First-principles data

## cubic BAs (F-43m), Fe_{B} center, neutral charge state with 1 unpaired electron
HSE06 hybrid DFT results
remark: rough, as its spin state depends on the k-points
on-site force constant of Fe (softest direction): 16.9 eV/Å²
on-site force constant of Fe (intermediate direction): 16.9 eV/Å²
on-site force constant of Fe (stiffest direction): 21.5 eV/Å²

## 4H-SiC, Fe_{C} center, off-center Fe_C at the k site of the 4H polytype, +2 charge state with 2 unpaired electrons
HSE06 hybrid DFT results
remark: from a small supercell, whose images affect the defect strongly
on-site force constant of Fe (softest direction): 6.5 eV/Å²
on-site force constant of Fe (intermediate direction): 19.2 eV/Å²
on-site force constant of Fe (stiffest direction): 19.4 eV/Å²